crystal & functional & interface energy [J/m^2] \\
\hline
ZrSi$_{2}$–Si(110) interface, with segregated S & r²SCAN & 0.77 \\
Tl–CdSe(0001) interface & r²SCAN & -0.04 \\
PtSb–β-Ga$_{2}$O$_{3}$(100) interface & r²SCAN & 1.10 \\
NiSi–Ge(110) interface & r²SCAN & 1.06 \\
RhSi–GaN(10-10) interface & r²SCAN & 1.67 \\
NiB–ZnO(10-10) interface & r²SCAN & 0.85 \\
ZrCr$_{2}$–F-terminated diamond(111) interface & r²SCAN & -3.74 \\
Mo$_{3}$Si–Ge(001) interface & r²SCAN & 1.31 \\
Pd$_{3}$B–Ga$_{2}$AsSb(110) interface & r²SCAN & -0.09 \\
Hf$_{3}$Si$_{2}$–GaAs(110) interface & r²SCAN & 0.88 \\
Ni$_{2}$Si–Si(001) interface, with segregated Be & r²SCAN & 1.02 \\
ZrGe2 on GaAs(110) & r²SCAN & 0.62 \\
Pt$_{2}$Ga$_{3}$–ZnO(000-1) interface & r²SCAN & 1.00 \\
TiSi$_{2}$–Si(001) interface, with segregated Be & r²SCAN & 1.54 \\
Nb$_{4}$N$_{5}$–ZnS(110) interface & r²SCAN & 1.52 \\
TiSi on Si(111), with segregated As & r²SCAN & 1.16 \\
Ca$_{3}$Au–CdTe(110) interface & r²SCAN & -2.27 \\
NbPtSi–4H-SiC(000-1) interface & r²SCAN & 1.92 \\
Hf$_{2}$Cu–InP(001) interface & r²SCAN & -0.57 \\
Ni$_{2}$Ga$_{3}$–InGaAs$_{2}$(001) interface & r²SCAN & 1.29 \\
Ta–O-terminated diamond(111) interface & r²SCAN & -5.91 \\
V2H on 6H-SiC(000-1) & r²SCAN & 1.20 \\
CrB–GaAs(001) interface & r²SCAN & 2.17 \\
Mo–Cd$_{2}$SeTe(110) interface & r²SCAN & 1.27 \\